Calculated properties

Crystal	Symmetry	Case	Functional	Remark	net spin magnetization integrated over the cell [μ_B]	max. atomic spin moment m_s [μ_B]
titanite-type CaGe2O5	#15	Co_Ge (6-fold site), on 1 of 8 sublattice sites	DFT-r2SCAN	-	1	0.634
CdSnO3	Pnma	Au substituting for Cd, 1 in 8	r2SCAN+rVV10	-	1	0.502
Ga4Al3P7	Imm2	neutral Al vacancy (site 2 of 2), 28-atom cell	DFT (LDA)	doubtful: the moment doesn't fit the electron count, so bands are partly filled on this k-mesh	1.119	0.141
TiSiO4	#216	Al_Ti, on 1 of 4 sublattice sites	WC	-	0.979	0.077
wurtzite GaAs	#186	Ni_Ga, on 1 of 18 sublattice sites	DFT-r2SCAN	doubtful: the moment doesn't fit the electron count, so bands are partly filled on this k-mesh	1.5	0.928
MnZnFe4O8	#216	neutral Vac_Fe, periodic cell with 28 atoms	HSE12s	-	18	3.991
Sr2CuInO3S	#129	K_Sr (4-fold site), on 1 of 8 sublattice sites	vdW-DF2	doubtful	0.224	0.029
CuC2N3	Cmcm	Ir substituting for Cu, 25% Ir	r2SCAN+D3(BJ)-ATM	doubtful: the moment doesn't fit the electron count, so bands are partly filled on this k-mesh	1.333	0.609